rev-vdW-DF2 run on monoclinic SnPbSSe (Pm) finished: effective mass of electrons = 0.17 m_e
PBEsol run on TiNb2MoN4 (P-3m1), -1% biaxial strain in the (0001) plane finished: mean density of states in a window of roughly ±0.2 eV centred on E_F = 0.383 states/eV per atom, energy relative to the unstrained structure = 4.686 meV/atom, average in-plane normal stress (+ tensile, − compressive) = -7.130 GPa